rev-vdW-DF2 gives the band of the Si-O stretch of O bonded to Al and Si (mixed with the Al-O stretch of O bonded to Al and Si; one mode per cell) at the reacting site before the step Al-O-H* + HfCl4 → Al-O-HfCl3* + HCl (earlier: AlMe3 monomer binds at O-H and loses Me as CH4, then H2O replaces the grafted group's Me with OH, releasing CH4 (twice)) on α-cristobalite SiO2(101) surface with 4.9 single silanol groups per nm² (1.6 nm² per periodic cell) (remark: such values missed their lab check in r2SCAN+rVV10) a harm. freq. of 1080 cm^-1.